Calculated properties

HISS predicts that low-density a-InGaZnO4 (5.24 g/cm³) with interstitial H (168-atom model no. 3) (remark: a learned potential made the glass; not checked against measurements) has a thermodynamic transition level (+1/-1) below E_C (most favorable site per charge state, only hydride configurations at q = -1) of -0.43 eV and a (+1/-1) charge transition level below the conduction band minimum, between the most stable site of each charge state of 0.09 eV.
HISS predicts that amorphous indium gallium zinc oxide (In:Ga:Zn = 1:3:2 in atomic ratio) with interstitial hydrogen (168-atom model no. 5) (remark: a learned potential made the glass; not checked against measurements) has a thermodynamic transition level (+1/-1) below E_C (most favorable site per charge state, only hydride configurations at q = -1) of -0.35 eV and a (+1/-1) charge transition level below the conduction band minimum, between the most stable site of each charge state of -0.25 eV.
r2SCAN gives a substitutional fluorine impurity (F_O) in amorphous Ga2O3 (O site, d(Ga–O) = 1.82, 1.91, 1.95 Å in the defect-free cell) (remark: a learned potential made the glass; not checked against measurements; one site in one model; the ion has left its site, so it's more like an interstitial near a neutral vacancy) a (+/-) CTL below the CBM of -0.61 eV.
HISS gives one N atom replacing one O atom in amorphous In-Ga-Zn oxide (In:Ga:Zn atomic ratio 3:1:2) (O site with Ga–O = 1.95 Å and In–O = 2.08, 2.19, 2.27 Å before defect formation) (remark: a learned potential made the glass; not checked against measurements, and a related check on crystals missed; one site in one model) a (+/-) CTL below the CBM of 0.95 eV and a (+/-) CTL above the VBM of 2.22 eV.
HISS predicts that interstitial O in amorphous In-Ga-O with an In/Ga atomic ratio of 3/1 (at a site where it rests at charge 0 as a peroxide ion, with O bonded to Ga at 2.03 Å, Ga at 2.03 Å, In at 2.22 Å, and O bonded to In at 2.25 Å, In at 2.29 Å) (remark: a learned potential made the glass; not checked against measurements, and a related check on crystals missed; a single hole may be bound too weakly; one site in one model) has a (0/-) CTL below the CBM of 0.58 eV, a (-/2-) CTL below the CBM of 1.94 eV, an acceptor ionization energy (0/-) of 2.71 eV and a (-/2-) CTL above the VBM of 1.35 eV.
HISS predicts that interstitial H in amorphous In-Zn-O with an In/Zn atomic ratio of 2/1 (168-atom model no. 7) (remark: a learned potential made the glass; not checked against measurements) has a thermodynamic transition level (+1/-1) below E_C (most favorable site per charge state, only hydride configurations at q = -1) of -0.75 eV and a (+1/-1) charge transition level below the conduction band minimum, between the most stable site of each charge state of -0.47 eV.
HSE06 (relaxed in HSE06) gives one N atom replacing one O atom in amorphous In-Ga-Zn oxide (In:Ga:Zn atomic ratio 2:1:2) (O site originally coordinated by two Zn at 1.93 and 1.93 Å and two In at 2.16 and 2.22 Å) (remark: a learned potential made the glass; not checked against measurements, and a related check on crystals missed; one site in one model) a donor ionization energy (+/0) of 0.90 eV, a (0/-) CTL below the CBM of 1.04 eV, a (+/-) CTL above the VBM of 1.39 eV, a (+/0) CTL above the VBM of 1.46 eV and an acceptor ionization energy (0/-) of 1.32 eV.